DFT results

compound; space group; case; functional; remark; result
CsAcTe2; R-3m; (11-20) surface, 7.2 Å film; DFT (PBEsol); -; surface energy 0.50 J/m2
(10-10)-oriented Al2 Fe3 Ge1 surface; P6_3/mmc; 4.2 Å thick film; SevenNet-0 (machine-learned potential); -; surface energy 1.92 J/m2
U2N3; P-3m1; -; PBEsol+SOC; -; "density of states within about 0.2 eV of the Fermi level 1.346 states/eV per atom; largest spin moment on one atom 1.222 μB; largest orbital moment on one atom, in size 1.223 μB"
(110)-oriented Ti1 W8 surface; I4/mmm; 13.4 Å thick film; DFT (PBEsol); -; surface energy 3.48 J/m2
BaIr4In6; -; (001) film, about 10 Å thick (on the ordered crystal's own axes); mBEEF; -; density of states within about 0.2 eV of the Fermi level 0.678 states/eV per atom
K4MgCdSn2; P-6m2; Sr substituting for K (next to 4 K, 3 Mg and 4 Sn), 1 in 16; r²SCAN+SOC; doubtful: it includes the strain energy of another functional's geometry; substitution energy -0.39 eV
Cl4 O2 Pd1 Pt3; C2/m; -; r2SCAN meta-GGA; -; volume 20.6 Å³/atom
Al2 Fe1 La1 O6; R3; neutral Al vacancy (VAl) (site 1 of 2), 40-atom host supercell; DD-r²SCANH; not the ground state; "calculated widest gap near the Fermi level 1.085 eV; calculated gap between filled and empty levels 0.000 eV; net spin moment of the cell 17 μB; largest spin moment on one atom 3.971 μB"
Mo2CuAl3; P63/mmc; -; DFT-LDA; -; calculated band gap 0.00 eV
Bi3 Na3 S8 Zr1; R-3m; -; r2SCAN meta-GGA; doubtful; hole mass (harmonic mean over directions) 0.517 m_e
(001)-oriented Ir4 Mn1 surface; I4/m; 5.7 Å thick film; HSE06 hybrid DFT; not the ground state; net moment 0.51 μB/atom
Ag1 Br1 Cl1; Cm; ultrathin sheet, number of layers: 2; r²SCAN+D3(BJ); -; density of states within about 0.2 eV of the Fermi level 0.700 states/eV per atom
Bi1 Ca1; P4/mmm; neutral Bi vacancy (VBi), 32-atom host supercell; DFT (PBEsol); -; density of states within about 0.4 eV of the Fermi level 0.392 states/eV per atom
SrMgCu2Zn2; P-3m1; -; TM; doubtful: it includes the strain energy of another functional's geometry; energy of formation -0.08 eV/atom
B1 P1 Si2; I-42d; -; PET-OMat-S+D3(BJ) (machine-learned potential); -; volume 14.9 Å³/atom
Ag3PTe2S2; Pc; -; r2SCAN meta-GGA; doubtful: the cell and its end members may not have kept one structure; energy of mixing from Ag3PS4 and Ag3PTe4 in the Pmn21 structure 18.73 meV/atom